* tantalum trialuminide (I4/mmm), D022 structure, in uniaxial strain normal to (110), lateral lattice held: r²SCAN Cauchy stress at 18% tensile strain 27.2 GPa, Cauchy stress at 21% tensile strain 27.6 GPa, Cauchy stress at 24% tensile strain 27.2 GPa, Cauchy stress at 27% tensile strain 26.4 GPa